Simulation summary

| crystal | system | method | remark | log10 of the rate constant of the reaction from the adsorbed state in s⁻¹ (400 °C) |
|---|---|---|---|---|
| methylated amorphous SiO2 (a model of SiOCH), with 2.8 Si-CH3 and 1.4 OH per nm² | reaction O-H* + MoCl5 → O-MoCl4* + HCl at a full inhibitor layer of (dimethylamino)trimethylsilane (bound by SiMe3(NMe2) + H* → SiC3H9* + C2H7N; 0.7 per nm²), 1.45 nm² cell, gas at 10 Pa | transition-state theory on rev-vdW-DF2//r2SCAN+rVV10 | not checked against measurements; one patch of a glass that a learned potential made; the slab may have a lower form; with estimated vibrations | -2.8 |